compound & symmetry & case & functional & remark & result \\
\hline
Ba5Ta4O15 & P-3m1 & +3% biaxial strain in the (0001) plane, other dimensions held & PET-OMAD-S+D3(BJ) (machine-learned potential) & - & energy relative to the unstrained cell 23.94 meV/atom; mean in-plane stress, positive in tension 8.603 GPa \\
WTi3N4 & Cmm2, orthorhombic & on the lattice of WMo3N4 & r²SCAN & doubtful & phonon-limited resistivity at 300 K 95.5 μΩ cm \\
Cd3Sn3Se2Te4 & C2/m, monoclinic & - & r2SCAN+SOC & - & volume 28.6 Å³/atom \\
TiNbGaAl & Pmmm, orthorhombic & +1% biaxial strain in the (100) plane & HSE06 & - & mean Fermi velocity 6.169 10⁵ m/s; energy relative to the unstrained cell 1.511 meV/atom; mean in-plane stress, positive in tension 1.079 GPa \\
ZrAu6Al & P4/mmm, tetragonal & - & LDA & - & calculated band gap 0.00 eV \\
ordered CdS0.2Te0.8 & R3m, rhombohedral & +1.6% uniaxial strain along [1-100] & Stillinger-Weber (force field) & - & lowest optical phonon at the zone centre (negative if imaginary) 31.64 cm⁻¹ \\
ordered Sc0.4In0.4Al0.2N & R-3m, rhombohedral & - & MACE-MPA-0 (machine-learned potential) & - & bulk modulus 198 GPa \\
CaGa2Si2 & P63/mmc, hexagonal & - & MS0 & doubtful: it includes the strain energy of another functional's geometry & energy of formation -0.09 eV/atom \\
In3PAs2 & Cmc21, orthorhombic & - & PET-OMat-S (machine-learned potential) & - & lowest optical phonon at the zone centre (negative if imaginary) 43.80 cm⁻¹; mean lattice thermal conductivity at 300 K 26.75 W/(m K); mean lattice thermal conductivity at 300 K with a single isotope of each element 26.80 W/(m K) \\
Ga2TaBiO8 & Cmmm, orthorhombic & - & r²SCAN & doubtful & mean electronic relative permittivity 5.541; long-wavelength refractive index (mean over directions) 2.354 \\
Ge3Si2C3 & Fmm2 & - & BEEF-vdW & - & volume 13.7 Å³/atom \\
Ga4Al2As5P & Cm, monoclinic & - & GW (G₀W₀@r2SCAN) & - & calculated band gap 1.95 eV \\